r²SCAN molecular dynamics run on rearranged form of bare β-Si3N4(0001), recoil ejection of N from the surface, N recoil perpendicular to and away from the surface, site 0.46 Å below the outermost atom, 3 N–Si surface bonds, cell area 1.50 nm², 0 K (remark: not checked against measurements; from the kinematics of one elastic head-on hit from behind, so not a sputtering threshold) finished: He ion energy required to give the threshold recoil in a head-on elastic collision = 16.6 eV, Ne ion energy required to give the threshold recoil in a head-on elastic collision = 11.9 eV, Ar ion energy required to give the threshold recoil in a head-on elastic collision = 14.9 eV, Kr ion energy required to give the threshold recoil in a head-on elastic collision = 23.4 eV, Xe ion energy required to give the threshold recoil in a head-on elastic collision = 33.0 eV, minimum incident electron energy to transfer the threshold recoil energy = 68.7 keV
CCSD(T)//ωB97X-D3(BJ) run on gaseous SnH2I, name: dihydridoiodotin (remark: not checked against measurements; probably a little low, as the bonds to iodine come out too short) finished: vertical electron affinity (VEA) = 1.96 eV, vertical electron detachment energy of the anion = 3.09 eV
HSE06 + transition-state theory with r²SCAN prefactors run on H interstitial in amorphous Ga2O3, sample-averaged (remark: a learned potential made the glass; the activation energy is too high, to judge by measurements) finished: common logarithm of the defect's effective diffusion coefficient in cm² s⁻¹, 100 °C, E_F = E_C, trapping at charge -1 included = -21.1, common logarithm of the defect's effective diffusion coefficient in cm² s⁻¹, 200 °C, E_F = E_C, trapping at charge -1 included = -16.9, common logarithm of the defect's effective diffusion coefficient in cm² s⁻¹, 300 °C, E_F = E_C, trapping at charge -1 included = -14.2, common logarithm of the defect's effective diffusion coefficient in cm² s⁻¹, 400 °C, E_F = E_C, trapping at charge -1 included = -12.2
HSE06 (partly with r²SCAN force constants) + T-matrix and Boltzmann transport run on zinc-blende AlP, Ti dopant on an Al site (TiAl), q = +1, defect density 1×10²⁰ cm⁻³, without phonon-carrier scattering (remark: the same calculation in r2SCAN missed its lab check on dopants that give free carriers; the defect's scattering is probably a little low) finished: κ_lat at 300 K with the defect modeled as a pure force-constant perturbation = 68.0 W/mK
r²SCAN+SOC run on AuIn2 [Fm-3m] (remark: not checked against measurements) finished: ρ₀λ product (constant mean free path approximation) = 11.6 ×10⁻¹⁶ Ω m²
transition-state theory on optB88-vdW//r²SCAN+rVV10 run on bare W(110), reaction Hf(OtBu)4 → Hf(OtBu)3* + OtBu* (Hf(OtBu)4 = tetrakis(tert-butoxo)hafnium) at a full inhibitor layer of 3-hexyne (bound by hexyne → C6H9* + ½ H2; 3.4 per nm²), less one molecule per cell,, 1.48 nm² cell, gas at 10 Pa (remark: not checked against measurements; its electronic state is in doubt; the product can fall back, so it assumes a further step that takes 1 s; with estimated vibrations) finished: log10 of the net turnover frequency in s⁻¹ at 150 °C, neglecting competing reactions = -26.0, log10 of the net turnover frequency in s⁻¹ at 250 °C, neglecting competing reactions = -25.2, log10 of the net turnover frequency in s⁻¹ at 350 °C, neglecting competing reactions = -24.6
PBEsol ΔSCF on r²SCAN+rVV10 geometries run on bare Ru(0001), Cl atom (bonded to 3 Ru of the surface) of reacted Si(nPr)Cl3 (split into C3H7Cl2Si (on Ru) and Cl (on Ru)), coverage 0.99 per nm² (remark: not checked against measurements; other products may be lower) finished: core-level Cl 2p3/2 binding-energy shift (relative to Cl bonded to Si in gaseous Si(nPr)Cl3, after adding the adsorbate-free surface's work function) = -1.94 eV
LDA run on cation-deficient wurtzite Al0.75Sc0.25N with 4.17% of cation sites vacant to compensate Si on 12.5% of cation sites, zero external stress, random alloy modelled by one Al28Sc12Si6N48 SQS (remark: the same calculation in r2SCAN+rVV10 missed its lab check) finished: squared thickness-mode coupling factor k_t² = 17.2 %
r²SCAN+rVV10 run on polar Pca2₁ phase of Hf0.5Zr0.5O2 with 3.12 cat.% Mg and compensating vacancies on 1.56% of O sites, (111) film, -3% biaxial strain, Zr16Hf15MgO63 SQS cell, homogeneous polarization switching via Pbcm with O crossing the cation planes (remark: this method missed its lab check; real films switch at far lower fields) finished: intrinsic switching field from the maximum slope of the energy path, forward = 14.0 MV/cm, intrinsic E_c from the steepest slope of the path (backward) = 14.3 MV/cm
r²SCAN ΔSCF on r²SCAN+rVV10 geometries run on pristine Al(111), C atom (bonded to H and 2 C) of intact adsorbed acetylacetone (enol), coverage 0.91 × 10¹⁴ cm⁻² (remark: its lab check passed, but had no case like this) finished: Fermi-referenced C 1s XPS binding energy calibrated to a single measured peak = 284.11 eV
rev-vdW-DF2 run on Al(CH3)Br* → AlBr* + CH3* step on the Al-terminated (110) facet of γ-TiAl finished: r(Al···C) of the scissile bond in the transition structure = 2.63 Å, magnitude of the imaginary vibrational wavenumber at the saddle point, slab kept rigid = 65 cm⁻¹, net atomic Bader charges summed over the adsorbate in the transition state = -0.98 e, ZPE correction to E_a,fwd = -0.01 eV
r²SCAN run on monoclinic HfO2, Si dopant on a Hf site (SiHf), μ_tot(q = 0) = 0 μB, μ_tot(q = -1) = 1 μB, q = 0 in a metastable atomic configuration (remark: this method missed its lab check) finished: (0/-) acceptor level above the valence band = 3.85 eV, (0/-) acceptor level below the conduction band = 0.73 eV